First-principles data

Formula; System; Functional; Breaking tungsten–fluorine bond distance [angstrom]; Mayer bond order of the scissile tungsten–fluorine bond; Breaking hydrogen–iodine bond distance [angstrom]; Mayer bond order of the scissile hydrogen–iodine bond; Length of the forming W–I bond [angstrom]; W–I Mayer bond order (forming bond)
the transition state of the gas-phase protolysis WOF3I + HI → WOF2I2 + HF; singlet path; ωB97X-D3(BJ); 2.09; 0.51; 1.86; 0.55; 2.99; 0.48